Computed values

[r2SCAN] tantalum hemicarbide (P3̄m1, No. 164), Cl interstitial defect, competing low-energy geometry, Cl_C plus the kicked-out C in an off-lattice position, Cl coordination: 6 Ta + 1 C, d(Cl–nearest ideal C site) = 0.22 Å: d_min(Cl-Ta) = 2.32 Å, d_min(Cl-C) = 2.68 Å
[rev-vdW-DF2 on r2SCAN+rVV10 geometries] amorphous silicon oxyfluoride (SiOF) whose F atomic fraction is 7% (represented by Si₃₆F₈O₆₈), reaction Si-O + H2S → Si-SH + H-O of one molecule with one Si-O bond, search over bonds of this kind, lowest result (remark: the same calculation in r2SCAN+rVV10 missed its lab check on reaction energies; the glass is a bond-switching model): E(product) − E(empty glass) − E(free molecule) = -0.01 eV
[HSE06 on r2SCAN geometries] amorphous InGaZnO₄ cooled from the melt at 3 K/ps, In atom (neighbours O at 2.04, 2.07, 2.09, 2.11 and 2.34 Å; nearest metal Zn at 3.04 Å; 3.65 Å from the defect) at an O vacancy holding one H (charge 0; as H on metal; the missing O was bonded to 1 In and 2 Ga; nearest metals Ga at 1.8 Å, Ga at 2.2 Å, In at 2.4 Å, In at 3.2 Å and In at 3.7 Å) (remark: a learned potential made the glass; it may ionize in a larger cell; this form is never the stable one in HSE06): s-orbital spin population in the atom's PAW sphere = 0.007 electrons, p-orbital spin population in the atom's PAW sphere = 0.001 electrons, d spin density integrated over the atom's PAW sphere = 0.000 electrons
[RPBE//r2SCAN+rVV10] hydroxylated m-HfO₂(1̄11), OH_t = 2.3 nm⁻² and OH_br = 2.3 nm⁻² (t = terminal, br = bridging), reaction O-H* + Cu(hfac)(vtms) → O-Cu(vtms)* + Hhfac (first ligand exchange; vtms = vinyltrimethylsilane), 1.31 nm² surface cell (remark: not checked against measurements): ΔE_rxn from the separated reactants to the separated products = 1.43 eV, reaction energy at the most stable site found, from separated reactants to separated products = 0.66 eV, reaction energy to the adsorbed product state, referenced to the separated reactants, before desorption = 2.54 eV, ΔE_des of the gaseous product = -1.11 eV
[PBE0-D3(BJ)//ωB97X-D3(BJ)] the gas-phase protolysis Rh(Me-amd)(CO)2 + PH3 → Rh(PH2)(CO)2 + HMe-amd, HMe-amd: N,N'-dimethylacetamidine, Me-amd: N,N'-dimethylacetamidinate (remark: the same calculation in ωB97M-V missed its lab check on transition metals' reaction enthalpies): ΔHr(T = 298 K) = 79.0 kJ/mol
[detailed balance with unit sticking on optB88-vdW//rev-vdW-DF2] HfBr₄ on the Hf/N-terminated (100) surface of HfN (remark: the same calculation in rev-vdW-DF2 missed its lab check on binding energies): log₁₀ of the desorption rate coefficient in s⁻¹ at 200 °C = -30.5, log₁₀ of the desorption rate coefficient in s⁻¹ at 300 °C = -22.1, log₁₀ of the desorption rate coefficient in s⁻¹ at 400 °C = -16.2
[r2SCAN] amorphous In-Ga-Zn-O (In:Ga:Zn = 5:1:3), In atom (bonded to 6 O; 3.84 Å from the defect) at an O vacancy with one H 3.8 Å away (charge -1; as H on metal; the missing O was bonded to 1 Ga and 2 Zn; the metals nearest to the vacant site are In at 1.6 Å, In at 1.8 Å, Zn at 1.9 Å, Zn at 3.5 Å and In at 3.6 Å) (remark: such values missed their lab check, which had only other elements; a learned potential made the glass; it may ionize in a larger cell; metals trap two of the electrons, and in HSE06 such forms are almost never as stable as charge +1): ¹¹⁵In C_Q = -203 MHz, electric field gradient asymmetry parameter = 0.42
[harmonic transition-state theory on RPBE//rev-vdW-DF2] the reaction Ru(tmm)(CO)3* → Ru(tmm)(CO)2* + CO* on Ru(10-15) precovered with 8.9 O per nm², 1.69 nm² cell, tmm: trimethylenemethane (remark: the layer rearranges into a higher form than its reference, and a lower one may exist; an adsorbed state may be short-lived; the layer has a lower arrangement that the search missed; the barrier may be far too high, as the path may not begin at the reactant's lowest pose; the search may have missed a lower arrangement of the layer; may be too fast, as any rise to the separated fragments isn't counted): base-10 logarithm of the forward reaction rate constant in s⁻¹ at 200 °C = 7.8, base-10 logarithm of the forward reaction rate constant in s⁻¹ at 300 °C = 8.7, base-10 logarithm of the forward reaction rate constant in s⁻¹ at 400 °C = 9.3
[HSE06 ΔSCF on r2SCAN+rVV10 geometries] AlN(0001) with 3/4 ML of F (1 ML = one per top-layer Al atom), surface Al atom (bonded to F and 3 N; 1.7 Å below the adsorbate-free surface's top heavy atom; one of 2 alike) beside intact adsorbed TiCl4, adsorbed at an areal density of 1.00/nm² (remark: its lab check passed, but had no case like this; the slab has an unscreened polarization field; the slab's own field lowers the top's lines by roughly 0.55 eV against the substrate's; its calibration, in a metal, may not carry over; a bond of the surface opens): Al 2p3/2 binding energy (referenced to the vacuum level of the adsorbate-free surface, calibrated to one measured line) = 79.77 eV
[r2SCAN] rocksalt magnesium oxide, complex formed by Sc on the Mg site and F on the O site, charge-state-specific ground-state geometry (remark: not checked against measurements): relaxation volume (charge state +1, electron reservoir at the VBM) = 8.2 Å3, relaxation volume in charge state +1 with the Fermi level at the conduction band minimum = 18.0 Å3
[r2SCAN+rVV10] otherwise hydrogen-covered silicon (110) surface, reaction SiH3CH3(g) → SiH2CH3* + H* (dissociative adsorption) at two top atoms that face each other across a trough (bare Si and bare Si), 1.25 nm² surface cell: R(Si-Si) in the transition-state geometry, new bond = 3.38 Å, TS distance between the H and Si atoms that become bonded = 1.72 Å, TS bond length of the Si–H bond that is cleaved = 1.62 Å, lower-bound estimate of the transition structure's imaginary frequency = 64 1/cm
[B3LYP-D4/C-PCM] first transition state in the aqueous cleavage of the Si-C bond of Si(OH)3-CF3 (a cluster model of a low-k film, as made or after a plasma) by water, 3 further explicit waters, in pure water, associative path; at this point: Si-O forms: internuclear distance of the scissile Si–C bond to the leaving group = 1.948 Å, magnitude of the imaginary frequency ν‡ = 100 1/cm, length of the forming Si–O bond = 2.389 Å, angle between the incoming and leaving groups at the reaction center = 176 degrees
[PBEsol on HSE06 geometries] quartz (silica) (P3₂21, No. 154), complex formed by Zr on the Si site and C on the Si site, charge +1, spin 1/2, about C1 symmetry, nucleus: O with 1 C at 1.30 Å and 1 Si at 1.69 Å, 2.74 Å from the atom with the most spin: isotropic ¹⁷O hyperfine constant A_iso = -9.10 MHz, ¹⁷O anisotropic HFCC A_aniso (A∥ = A_iso + 2A_aniso) = -2.85 MHz, ¹⁷O quadrupolar coupling constant CQ = -8.33 MHz, spin density integrated over the atom's Voronoi cell = 0.017 electrons
[HSE06] Si dangling-bond site backed by three C and substituted with B, near the Al₂O₃/4H-SiC(0001) interface, interface 1 (Al₂O₃ on the silicon face, (0001), of 4H-SiC), 0.9 Å into the 4H-SiC (remark: one site in one model): net spin polarization N↑ − N↓ in charge state 0 = 0.00 μ_B, B–C bond length, the shortest bond of the B atom, in charge state 0 = 1.633 Å, Q(B) from IAO analysis, charge state 0 = 0.25 e
[ωB97M-V/SMD//B3LYP-D4] Ge–Si bond scission in aqueous GeH₃-SiH₃, a molecular model of SiGe, by H2O with the aid of H₃PO₄, microsolvated by 3 additional H2O, c(etchant) = 1 mol/L, direct path without an adduct (remark: this method missed its lab check): ΔGRC relative to isolated reactants (T = 25 °C) = 27.9 kJ/mol, ΔG(25 °C) for separated reactants → TS (Ge–Si cleavage with Ge–O formation and 2 H transfers) = 194.0 kJ/mol, free energy of the product complex with respect to the isolated reactants at 25 °C = 24.9 kJ/mol
[ωB97X-D3(BJ)] gaseous Al(CH3C(O)O)(C2H5)2: dipole moment = 2.07 D
[r2SCAN] germanium (Fd3̄m, No. 227), Ti on Ge's site at the 90° Shockley partial, Burgers vector 1/6⟨112⟩, line along ⟨110⟩, glide plane (111), core structure: glide set, with the double-period reconstruction, one defect per 16.1 Å of line: shortest bond length of Ti at the dislocation core in the -1 charge state = 2.43 Å, Löwdin charge on Ti at the dislocation core in charge state -1 = 0.81 e, Hirshfeld moment on the Ti atom at the dislocation core (q = -1) = 0.69 μ_B, distance of the lowest-energy site from the dislocation core centre, charge state -1 = 0.2 Å, excess Voronoi volume, in the undecorated dislocation core, of the lowest-energy site for defect charge -1 = 2.6 %
[CCSD(T)//ωB97X-D3(BJ)] gas-phase dissociative ionization e⁻ + SnMe3(O2CH) → SnMe3⁺ + O2CH + 2 e⁻ (remark: not checked against measurements): thermochemical threshold at 0 K = 10.81 eV
[r2SCAN+rVV10//rev-vdW-DF2] reaction Al(CH3CH(CH2)CH3)2(Cp)* → Al(CH3CH(CH2)CH3)(Cp)* + CH3CH(CH2)CH3* on Al/Cu-terminated θ-CuAl2(101) (remark: this method puts whole depositions too far uphill): ΔE of reaction with adsorbates at infinite separation = -0.30 eV
[r2SCAN on HSE06 geometries] beta-silicon nitride (P6₃/m, No. 176), Cd on the Si site, charge -1, spin 1/2, about Cs symmetry, nucleus: N with 3 Si at 1.74 to 1.77 Å, 2.87 Å from the atom with the most spin, mean of 2 alike (remark: in a test radical the isotropic part was over 25% off the all-electron value): a_iso(¹⁴N) = 5.83 MHz, ¹⁴N dipolar HFCC A_dip (A∥ = A_iso + 2A_dip) = 4.17 MHz
[RPBE] Si-doped Σ5 (001) twist grain boundary in fcc Al, 0.80 nm² per solute atom (remark: only its sign in r2SCAN was checked against measurements): Δ(2γ_int) per solute atom in the Rice-Wang model, solute in the as-cleaved position (negative = embrittling) = 0.00 eV
[transition-state theory with Eckart tunneling on ωB97M-V//ωB97X-D3(BJ)] gas-phase oxidative addition Ir(hfac)(CO)₂ + SiH₂Cl₂ → IrH(SiHCl₂)(hfac)(CO)₂, hfac = 1,1,1,5,5,5-hexafluoropentane-2,4-dionate, hfac: hexafluoroacetylacetonate (remark: this method missed its lab check on rates; may be far slower at low pressure): base-10 logarithm of the high-pressure-limit probability of reaction per collision at 100 °C = -12.7, base-10 logarithm of the high-pressure-limit probability of reaction per collision at 200 °C = -11.3, base-10 logarithm of the high-pressure-limit probability of reaction per collision at 300 °C = -10.4, base-10 logarithm of the high-pressure-limit probability of reaction per collision at 400 °C = -9.7
[HISS] near-interface H-decorated C_Si defect in the polar-face SiO₂/4H-SiC stack, interface 2 (SiO₂ on the carbon face, (0001̄), of 4H-SiC), 6.4 Å into the 4H-SiC (remark: one site in one model; not checked against measurements): energy released on binding a free H atom with the Fermi level at the bottom of the 4H-SiC conduction band = 2.35 eV
[DD-RSH-CAM] ordered Ga₀.₈₇₅Al₀.₁₂₅As (F4̄3m, No. 216), Re on the Ga site, atomically ordered alloy, substitution at the 4a Wyckoff site, 4 neighbouring As atoms, average site–As distance 2.46 Å: no-phonon line energy for electron trapping by the defect in charge state +1 = 1.36 eV, relaxation energy for electron capture in charge state +1 = 0.06 eV, peak photon energy emitted if electron capture by the +1 charge state is radiative = 1.30 eV, emission FWHM at 300 K for electron capture in charge state +1 = 0.13 eV